Rh3Ir2O7 (space group P3)
functional: r2SCAN meta-GGA
enthalpy of formation: -0.71 eV per atom